Computed values

Formula, Case, Method, Remark, Result
"terminal O with a dangling bond, attached to one Si, near the interface of SiO2 on Si(001) in model 2", "d = 3.8 Å into a-SiO2 from interface 2, E_F − E_V(Si) = 0, H2-molecule chemical potential", DFT-HSE06, one site in one model; not checked against measurements, ΔE_f (q = 0) from the H-terminated site 3.16 eV
N dangling bond (backed by two Si) near the interface of nitrided SiO2 on Si0.75Ge0.25(110) strained to Si, "0.2 Å into the Si0.75Ge0.25 from interface 2, Fermi level at the VBM of Si0.75Ge0.25, against H2 molecules", DFT-r2SCAN, one site in one model; not checked against measurements, ΔE_f (q = -1) from the H-terminated site 1.90 eV